{"formula": "Mg4 Se5 Sn1", "sg": "Immm", "xc": "MS1", "mean electron mass [electron masses]": 0.31}
{"formula": "Al1 W2", "sg": "I4/mcm", "xc": "PBEsol", "lowest optical phonon at the zone centre (negative if imaginary) [cm⁻¹]": 93.20}
{"formula": "Ge1 Pb1 Sn1", "sg": "P3m1", "xc": "LDA", "volume [Å³ per atom]": 30.4}
{"formula": "Ge1 Nb1 Ru4 Zn2", "sg": "P4/mmm", "xc": "AM05", "energy of formation [eV per atom]": -0.24}
{"formula": "Ba2 Cu1 Mg1", "sg": "R3m", "xc": "PBEsol", "remark": "without LO-TO splitting", "top optical phonon [cm⁻¹]": 226}
{"formula": "Nb1 Ru5", "sg": "P-62m", "xc": "HSE06", "volume [Å³ per atom]": 13.9}
{"formula": "gamma-TiAl", "sg": "P4/mmm", "xc": "HSE06", "density of states within about 0.2 eV of the Fermi level [states/eV per atom]": 0.553, "mean Fermi velocity [10⁵ m/s]": 5.436}
{"formula": "Bi2 In3 P1", "sg": "P3m1", "xc": "r2SCAN", "remark": "doubtful; metallic, and in good metals electrons carry most of the heat; the lattice part leaves out scattering by electrons, so may be too high", "mean lattice thermal conductivity at 300 K [W/(m K)]": 3.099, "lattice thermal conductivity across the c axis at 300 K [W/(m K)]": 3.210, "lattice thermal conductivity along the c axis at 300 K [W/(m K)]": 2.878, "mean lattice thermal conductivity at 300 K with a single isotope of each element [W/(m K)]": 3.101}
{"formula": "Ca1 Se1", "sg": "R3m", "xc": "evGW0@r²SCAN", "calculated smallest direct gap [eV]": 4.742, "experiment": "Ca1 Se1 (NaCl structure, Fm-3m): smallest direct gap 4.9 eV (2 K, at X)"}
{"formula": "RbK2NaBr4", "sg": "P2/m", "case": "+3% biaxial strain in the (001) plane, other dimensions held", "xc": "r2SCAN", "remark": "without LO-TO splitting", "top optical phonon [cm⁻¹]": 136}
{"formula": "Ca1 Pt2 Sn1", "sg": "P4/mmm", "xc": "HSE06", "bulk modulus [GPa]": 113}
{"formula": "Al4 Mg1", "sg": "I4/m", "xc": "BLYP", "volume [Å³ per atom]": 18.5}
{"formula": "ZnVN2", "sg": "R-3m", "xc": "PET-OMAD-S (machine-learned potential)", "energy of formation [eV per atom]": -0.50}
{"formula": "Be1 S3 Te2 Zn4", "sg": "R3m", "case": "biaxially strained by -2% in the (10-10) plane", "xc": "r2SCAN", "remark": "without LO-TO splitting", "top optical phonon [cm⁻¹]": 529}
{"formula": "In2 Ni1 Pd1", "sg": "Fm-3m", "xc": "HSE12s", "calculated band gap [eV]": 0.00}
{"formula": "TaCuGe2", "sg": "P4/mmm", "xc": "PBEsol", "elastic constant C13 [GPa]": 132.4, "elastic constant C33 [GPa]": 214.9, "elastic constant C44 [GPa]": 73.40, "Poisson's ratio (Hill average)": 0.422}